formula	case	functional	remark	result
Al(N(CH₃)₂)3Cl adsorbed on the Al/Sc-terminated Al₃Sc(111) surface	-	rev-vdW-DF2	-	net Bader charge on the adsorbate -1.16 e; work function change on adsorption (one adsorbate per 2.03 nm²) -0.50 eV; highest harmonic wavenumber of the adsorbate 3058 cm-1
Ir(acac)3 adsorbed on Ir(111) precovered with 11.2 Al per nm²	1.61 nm² cell, acac: acetylacetonate	rev-vdW-DF2	the search may have missed a lower arrangement of the layer	net Bader charge on the adsorbate -0.15 e; work function change on adsorption -0.36 eV; highest harmonic wavenumber of the adsorbate 3104 cm-1